Simulation summary

Crystal & Space group & System & Functional & Remark & Energy of formation [eV] \\
\hline
WRh$_{3}$ & C2/m & neutral $\mathrm{W_{Rh}}$ (site 2 of 3), 32-atom simulation cell, Rh-rich chemical potentials & SOGGA & doubtful: it includes the strain energy of another functional's geometry & 1.68 \\
Mo$_{4}$SSe$_{3}$Te$_{4}$ & P1 & neutral $\mathrm{V_{Mo}}$ (next to 2 S, 2 Se and 2 Te), vs. pure elements, 24 atoms/cell & r2SCAN+rVV10 & - & 4.35 \\
Ca2RhIn8 & P4/mmm & neutral In vacancy (site 1 of 3), 33-atom cell, from the pure elements & HSE06 hybrid DFT & doubtful: it includes the strain energy of another functional's geometry & 0.79 \\
WCoGe$_{2}$Si$_{2}$ & P4/mmm & neutral $\mathrm{V_{Ge}}$, vs. pure elements, 24 atoms/cell & r2SCAN+SOC & doubtful: it includes the strain energy of another functional's geometry & -1.02 \\
LaZrNO2 & Pnma & neutral N interstitial, 40-atom cell, from the pure elements & HSE06 hybrid DFT & - & 1.53 \\
Y$_{6}$Si$_{2}$SbTe$_{3}$ & P$\bar{1}$ & neutral $\mathrm{V_{Te}}$ (site 2 of 2), vs. pure elements, 36 atoms/cell & r2SCAN+SOC & doubtful: it includes the strain energy of another functional's geometry & 4.32 \\
CrPd6Sn & P4/mmm & neutral Pd-on-Cr antisite, 32-atom cell, from the pure elements & DFT (PBEsol) & - & 0.18 \\
MgTiCu$_{4}$ & F$\bar{4}$3m & neutral $\mathrm{V_{Ti}}$, vs. pure elements, 24 atoms/cell & r2SCAN meta-GGA & - & 1.10 \\
Fe$_{14}$CoPt & Pm$\bar{3}$m & neutral $\mathrm{V_{Fe}}$ (site 1 of 3), vs. pure elements, 32 atoms/cell & DFT (PBEsol) & - & 2.20 \\
Pd5Au2Al & I4/mmm & neutral Al vacancy, 32-atom cell, from the pure elements & GAM & - & 3.80 \\
Ti3Nb2Al2C3 & R-3m & neutral Ti vacancy (6-fold site), 40-atom cell, from the pure elements & r2SCAN meta-GGA & - & 6.69 \\
Ga7AlTeSe7 & P3m1 & neutral Se vacancy (site 6 of 7), 48-atom cell, from the pure elements & PET-OMat-S+D3(BJ) (machine-learned potential) & - & 2.75 \\
Zr$_{7}$C$_{3}$N$_{4}$ & C2/m & neutral $\mathrm{N_{i}}$, vs. pure elements, 42 atoms/cell & PET-OMAD-S (machine-learned potential) & - & 2.33 \\
HfTi$_{5}$C$_{3}$ & C2/m & neutral $\mathrm{V_{Ti}}$ (site 3 of 4), vs. pure elements, 36 atoms/cell & DFT (PBEsol) & - & 5.20 \\
K3BiAs6Se12 & P-3 & neutral Se interstitial, 44-atom cell, from the pure elements & HSE06 hybrid DFT & doubtful: it includes the strain energy of another functional's geometry & 0.71 \\
Cu2PtC6N8H6 & P-3m1 & neutral Cu vacancy, 69-atom cell, from the pure elements & vdW-DF-C09 & doubtful: it includes the strain energy of another functional's geometry & 2.52 \\
K$_{2}$GeCl$_{6}$ & I4/m & neutral $\mathrm{H_{i}}$, vs. pure elements, 36 atoms/cell & r2SCAN meta-GGA & - & 0.88 \\
Sn$_{4}$S$_{3}$SeTe$_{4}$ & P3m1 & neutral $\mathrm{Se_{S}}$ (site 3 of 3), vs. pure elements, 36 atoms/cell & HSE06+D3(BJ) & doubtful: it includes the strain energy of another functional's geometry & 0.00 \\
Ru$_{2}$Ni$_{5}$Ge$_{2}$Si$_{2}$ & P3m1 & neutral $\mathrm{Ru_{Si}}$ (11-fold site), vs. pure elements, 33 atoms/cell & PET-OMat-S (machine-learned potential) & - & 2.58 \\
BaB$_{2}$SiSe$_{6}$ & P1 & neutral $\mathrm{V_{Se}}$ (site 1 of 6), vs. pure elements, 30 atoms/cell & HSE06 hybrid DFT & doubtful: it includes the strain energy of another functional's geometry & 2.21 \\
CdAl$_{2}$S$_{3}$Se & P1 & neutral $\mathrm{V_{Cd}}$, vs. pure elements, 35 atoms/cell & HSE06 hybrid DFT & - & 4.15 \\
Ti5Nb2C6N & P1 & neutral Ti vacancy (site 5 of 5), 28-atom cell, from the pure elements & DFT (PBEsol) & - & 7.26 \\
MoIrCo$_{3}$Ni$_{3}$ & P$\bar{4}$m2 & neutral $\mathrm{V_{Mo}}$, vs. pure elements, 32 atoms/cell & rVV10 & doubtful: it includes the strain energy of another functional's geometry & 1.28 \\
K$_{3}$Cu$_{2}$O$_{4}$ & Cmcm & neutral $\mathrm{V_{K}}$ (6-fold site), vs. pure elements, 36 atoms/cell & r2SCAN meta-GGA & - & 2.16 \\
Lu$_{5}$Rh$_{3}$ & P6$_{3}$/mcm & neutral $\mathrm{Rh_{Lu}}$ (8-fold site), 32-atom simulation cell, Rh-rich chemical potentials & r2SCAN meta-GGA & - & -1.37 \\
Sn$_{4}$S$_{6}$SeTe & R3m & neutral $\mathrm{Te_{i}}$, vs. pure elements, 24 atoms/cell & r2SCAN meta-GGA & doubtful & 1.91 \\
La$_{6}$BiAs$_{3}$Te$_{2}$ & P$\bar{1}$ & neutral $\mathrm{V_{As}}$ (site 1 of 2), vs. pure elements, 36 atoms/cell & HSE06 hybrid DFT & doubtful: it includes the strain energy of another functional's geometry & 4.20 \\
Mg$_{3}$MnN$_{3}$ & Cmcm & neutral $\mathrm{V_{Mn}}$, vs. pure elements, 28 atoms/cell & BEEF-vdW & doubtful: it includes the strain energy of another functional's geometry & 4.29 \\
Sr$_{2}$RuGaN & P4/mmm & neutral $\mathrm{N_{Ga}}$, vs. pure elements, 30 atoms/cell & MACE-MPA-0 (machine-learned potential) & - & 1.59 \\
ordered Cd$_{0.125}$Zn$_{0.875}$O & Pmm2 & neutral $\mathrm{V_{O}}$ (site 2 of 5), vs. pure elements, 32 atoms/cell & TM & doubtful: it includes the strain energy of another functional's geometry & 3.59 \\
Y$_{2}$MnNi$_{4}$P$_{3}$ & P$\bar{4}$m2 & neutral $\mathrm{V_{P}}$ (4-fold site), vs. pure elements, 40 atoms/cell & r2SCAN+rVV10 & doubtful: it includes the strain energy of another functional's geometry & 4.20 \\
Ga$_{3}$Al$_{4}$As$_{7}$ & Cm & neutral $\mathrm{V_{As}}$ (site 6 of 7), vs. pure elements, 28 atoms/cell & r2SCAN+D3(BJ)-ATM & doubtful: it includes the strain energy of another functional's geometry & 4.35 \\